Calculated properties

## tetragonal P42/nmc ZrO$_{2}$, clamped to the polar phase's (101) plane at +1% biaxial strain, in its own lowest orientation
r2SCAN+rVV10 results
average AIM (Bader) charge of Zr: 2.70 e
average AIM (Bader) charge of O: -1.35 e